DFT results

Within r²SCAN+rVV10, an O atom (in C10H14CuO4; bonded to C and Cu, and to Mo of the surface) of the adsorbed product of the step Cu(acac)2 → Cu(acac)* + acac* on clean (110) surface of molybdenum (adsorbate coverage of 0.89 per nm²) (remark: the product may have lower forms) is found to have a bond length O-C of 1.36 Å, a bond length O-Cu of 2.07 Å, a bond length O-Mo (to the surface) of 2.08 Å and a height above the adsorbate-free surface's top heavy atom of 2.1 Å. Within r²SCAN+rVV10, an O atom (in C7H5CoO2; bonded to C) of reacted CoCp(CO)2 (inserted into a surface Si-Si bond) on F–Si(100)(2×1) with one Si–F bond per dimer atom (adsorbate coverage of 0.85 per nm²) (remark: other products may be lower) is found to have a bond length O-C of 1.15 Å and a height above the adsorbate-free surface's top heavy atom of 1.5 Å. Within r²SCAN+rVV10, an O atom (in CO; bonded to C) of reacted Cr(CO)6 (split into C5CrO5 (on Ru) and CO (on Ru)) on 0.25 ML O(hcp)/Ru(0001)-(2×2) (adsorbate coverage of 0.99 per nm²) (remark: other products may be lower) is found to have a bond length O-C of 1.15 Å and a height above the adsorbate-free surface's top heavy atom of 1.8 Å. Within r²SCAN+rVV10, an O atom (in a molecule with no bond to the surface; bonded to C; accepting an H bond from O) of intact adsorbed CF3COOH on amorphous SiO2 with 4.1 OH groups/nm² (adsorbate coverage of 0.69 per nm²) (remark: one small patch, and a learned potential made the glass; the surface is metastable, as it has a lower form) is found to have a bond length O-C of 1.21 Å, a hydrogen-bond length from H to its acceptor (accepted from O) of 1.74 Å and a height above the adsorbate-free surface's top heavy atom of -0.5 Å. An O atom (in CO2; bonded to C; accepting an H bond from O) of reacted CO2 (inserted into a surface Ge-Si bond) on Si0.5Ge0.5(100) with Si–OH and Ge–H on every dimer, alternating sides along the dimer row (adsorbate coverage of 0.82 per nm²) was studied in r²SCAN+rVV10 (remark: one random arrangement of the alloy; other products may be lower), where its bond length O-C equals 1.21 Å, its hydrogen-bond length from H to its acceptor (accepted from O) equals 2.15 Å and its height above the adsorbate-free surface's top heavy atom equals 0.5 Å. Within r²SCAN+rVV10, an O atom (in C2H3O2; bonded to C; accepting an H bond from N) of reacted acetic acid (split into C2H3O2 (on Hf) and H (on N)) on amine-functionalized monoclinic HfO2(001) bearing 3.8 bridging NH2 and 3.8 bridging OH groups per square nanometer (adsorbate coverage of 0.95 per nm²) (remark: the surface is metastable, as it has a lower form; other products may be lower) is found to have a bond length O-C of 1.22 Å, a hydrogen-bond length from H to its acceptor (accepted from N) of 1.83 Å and a height above the adsorbate-free surface's top heavy atom of 2.0 Å. Within r²SCAN+rVV10, an O atom (bonded to C, and to Ti of the surface) of intact adsorbed tBuCOOH on TiN(100) (clean surface) (adsorbate coverage of 0.86 per nm²) (remark: at best metastable, as a reacted form is lower) is found to have a bond length O-C of 1.34 Å, a bond length O-Ti (to the surface) of 1.98 Å and a height above the adsorbate-free surface's top heavy atom of 1.9 Å. An O atom (in CH3O; bonded to C, and to Ga of the surface; accepting an H bond from O) of reacted MeOH (split into CH3O (on Ga) and H (on O)) on amorphous InGaZnO4 with 6.9 OH groups/nm² (adsorbate coverage of 0.86 per nm²) was studied in r²SCAN+rVV10 (remark: one small patch, and a learned potential made the glass; the surface is metastable, as it has a lower form; other products may be lower), where its bond length O-C equals 1.41 Å, its bond length O-Ga (to the surface) equals 1.84 Å, its hydrogen-bond length from H to its acceptor (accepted from O) equals 1.76 Å and its height above the adsorbate-free surface's top heavy atom equals 0.6 Å. Within r²SCAN+rVV10, an O atom (in C6O6W; bonded to C, and to Si of the surface) of reacted W(CO)6 (inserted into a surface Si-N bond) on a-Si3N4 with 4.3 NH2 sites and 4.3 NH sites per nm² of surface (adsorbate coverage of 0.86 per nm²) (remark: one small patch, and a learned potential made the glass; the surface is metastable, as it has a lower form; other products may be lower) is found to have a bond length O-C of 1.32 Å, a bond length O-Si (to the surface) of 1.69 Å and a height above the adsorbate-free surface's top heavy atom of -0.7 Å. Within r²SCAN+rVV10, an O atom (bonded to C and Si, and to Ru of the surface) of intact adsorbed SiMe3(OMe) on RuAl(110) (clean surface) (adsorbate coverage of 1.00 per nm²) (remark: at best metastable, as a reacted form is lower) is found to have a bond length O-C of 1.43 Å, a bond length O-Si of 1.70 Å, a bond length O-Ru (to the surface) of 2.34 Å and a height above the adsorbate-free surface's top heavy atom of 2.4 Å. Within r²SCAN+rVV10, an O atom (in CHO2; bonded to C; accepting an H bond from O) of reacted HCOOH (split into CHO2 (on Al) and H (on O)) on amorphous Al2O3 with 7.2 OH groups/nm² (adsorbate coverage of 0.90 per nm²) (remark: one small patch, and a learned potential made the glass; the surface is metastable, as it has a lower form; other products may be lower) is found to have a bond length O-C of 1.24 Å, a hydrogen-bond length from H to its acceptor (accepted from O) of 1.42 Å and a height above the adsorbate-free surface's top heavy atom of 1.3 Å.